Simulation summary

When AuBr2Tl in C2/m, monoclinic is calculated with r2SCAN+rVV10, the mean net atomic charge of Tl from Bader analysis is 0.68 e, the mean net atomic charge of Au from Bader analysis is 0.20 e and the mean net atomic charge of Br from Bader analysis is -0.44 e. When HfSbSc in I4/mmm, tetragonal is calculated with DFT-r2SCAN, the mean net atomic charge of Sc from Bader analysis is 1.44 e, the mean net atomic charge of Hf from Bader analysis is 0.50 e and the mean net atomic charge of Sb from Bader analysis is -1.94 e. We ran DFT-r2SCAN on Mo3Rh5 in Amm2, orthorhombic and found that its mean net atomic charge of Mo from Bader analysis is 0.78 e and its mean net atomic charge of Rh from Bader analysis is -0.47 e. We ran DFT-r2SCAN on GeInN2V4 in P-6m2, hexagonal and found that its mean net atomic charge of V from Bader analysis is 1.23 e, its mean net atomic charge of In from Bader analysis is -0.57 e, its mean net atomic charge of Ge from Bader analysis is -0.82 e and its mean net atomic charge of N from Bader analysis is -1.77 e.